{"formula": "Ca6FeN5", "sg": "Pnma", "case": "(1 0 1) slab", "xc": "r2SCAN meta-GGA", "surface energy per unit area [J/m2]": 0.8}
{"formula": "Zn2GeO4", "sg": "I-42d", "case": "(1 1 0) slab", "xc": "r2SCAN meta-GGA", "VBM depth below vacuum [eV]": 7.7}
{"formula": "Zr8Re", "sg": "R-3", "case": "(22-43) slab", "xc": "r2SCAN meta-GGA", "surface energy per unit area [J/m2]": 1.7}
{"formula": "TiW3", "sg": "R-3m", "case": "(11-20) slab", "xc": "r2SCAN meta-GGA", "workfunction [eV]": 4.8}